crystal; space group; system; method; remark; result
Fe3PtAl4; P4/mmm, no. 123; -; r2SCAN; doubtful; "electronic density of states near the Fermi level (within about 0.4 eV) 0.500 states/eV per atom; spin polarization P close to the Fermi level -35.84 %; max. atomic spin moment ms 2.377 Bohr magnetons"
Sr2IrZn; R3m, no. 160; Ir_Zn (q = 0) defect, periodic cell with 28 atoms; r2SCAN; -; electronic density of states near the Fermi level (within about 0.4 eV) 0.597 states/eV per atom
La3Pt9ZnB2; P-3m1, no. 164; -; r2SCAN+SOC; -; electronic density of states near the Fermi level (within about 0.4 eV) 0.227 states/eV per atom
Au12CuIn3; Amm2; neutral Au vacancy (site 1 of 7), 32-atom cell; HISS; -; electronic density of states near the Fermi level (within about 0.4 eV) 0.252 states/eV per atom
Zr2S3; P-31c, no. 163; -; optPBE-vdW; -; electronic density of states near the Fermi level (within about 0.4 eV) 0.463 states/eV per atom
TiTaC2; I4_1/amd, no. 141; Si_C defect, 1 of 16 replaced; optB88-vdW; -; electronic density of states near the Fermi level (within about 0.4 eV) 0.311 states/eV per atom
4Hb-tantalum diselenide; P6_3/mmc, no. 194; Pd_Ta defect (site 2 of 2), 1 of 12 replaced; HSE06+D3(BJ); -; electronic density of states near the Fermi level (within about 0.4 eV) 0.464 states/eV per atom
La2Ir4CuGa3; P-4m2, no. 115; La_Ga (q = 0) defect (4-fold site), periodic cell with 30 atoms; HSE06; -; electronic density of states near the Fermi level (within about 0.4 eV) 0.305 states/eV per atom